Calculated properties

[HSE06] Ag7Tl [#225] (remark: doubtful: the k-mesh, or the interpolation on it, may be too coarse): DOS near EF (about ±0.2 eV) = 0.176 states/eV per atom
[r2SCAN] VTa2NiSi4 [#25], external pressure of 3 GPa: DOS near EF (about ±0.2 eV) = 0.355 states/eV per atom
[PBEsol] NiCo3 [#129]: DOS near EF (about ±0.2 eV) = 1.106 states/eV per atom, DOS spin polarization near EF = -72.37 %, largest atomic spin magnetic moment = 1.642 μ_B, orbital part of the moment on the most strongly magnetic element = 0.068 μ_B
[r2SCAN] Ag9Cu [#83], +3% (100) biaxial strain, out-of-plane dimension fixed: DOS near EF (about ±0.2 eV) = 0.278 states/eV per atom, strain energy = 19.05 meV atom⁻¹, ⟨σ∥⟩ (tension positive) = 5.661 GPa
[r2SCAN] Hf2PdSb3 [P-4m2]: DOS near EF (about ±0.2 eV) = 0.461 states/eV per atom, Voigt–Reuss–Hill shear modulus = 40.12 GPa, E_Hill = 107.4 GPa, elastic stiffness coefficient c11 = 151.9 GPa, elastic stiffness coefficient c12 = 105.2 GPa, elastic stiffness coefficient c13 = 76.59 GPa
[r2SCAN] Y2TiNiSi2 [#115]: DOS near EF (about ±0.2 eV) = 0.539 states/eV per atom, DOS spin polarization near EF = 8.98 %, largest atomic spin magnetic moment = 0.520 μ_B
[LDA] BaIn6Sn2 [#123] (remark: doubtful): DOS near EF (about ±0.2 eV) = 0.617 states/eV per atom
[r²SCAN+rVV10] Ti2SnS3Se3 [#156], uniaxial strain ∥ [1-100]: -1.5%, transverse dimensions constant: DOS near EF (about ±0.2 eV) = 0.138 states/eV per atom, strain energy = 2.328 meV atom⁻¹, σ (uniaxial, tension positive) = -2.110 GPa
[PBEsol] zinc selenide [#225], external pressure of 8 GPa: DOS near EF (about ±0.2 eV) = 0.320 states/eV per atom, average band velocity magnitude at EF = 5.286 10⁵ m/s
[LDA] tricobalt carbide [#167]: DOS near EF (about ±0.2 eV) = 1.325 states/eV per atom, DOS spin polarization near EF = -58.20 %, largest atomic spin magnetic moment = 0.793 μ_B
[PBEsol] HfAg [#129], +0.75% shear deformation between [100] and [001]: DOS near EF (about ±0.2 eV) = 0.525 states/eV per atom, average band velocity magnitude at EF = 5.008 10⁵ m/s, strain energy = 0.283 meV atom⁻¹, stress in shear = 0.642 GPa
[PBEsol] Sr2Au2Bi [#127]: DOS near EF (about ±0.2 eV) = 0.509 states/eV per atom, relative energy vs. the Cmmm polymorph = 58.51 meV atom⁻¹
[PBEsol] Nb4Mn3Fe [Pmmm], -1.6% biaxial strain in the (010) plane: DOS near EF (about ±0.2 eV) = 0.637 states/eV per atom, DOS spin polarization near EF = 42.05 %, largest atomic spin magnetic moment = 0.803 μ_B, strain energy = 8.055 meV atom⁻¹, ⟨σ∥⟩ (tension positive) = -5.821 GPa
[AM05] Y3Zn2Ga [P-3m1], +2.4% biaxial strain in the (0001) plane, other dimensions held: DOS near EF (about ±0.2 eV) = 0.905 states/eV per atom
[optB86b-vdW] VCrAs2 [#26]: DOS near EF (about ±0.2 eV) = 0.811 states/eV per atom
[vdW-DF3-opt2] B2 TiRu, +6.75% shear deformation between [110] and [001]: DOS near EF (about ±0.2 eV) = 0.265 states/eV per atom, average band velocity magnitude at EF = 7.117 10⁵ m/s, strain energy = 17.88 meV atom⁻¹, stress in shear = 6.014 GPa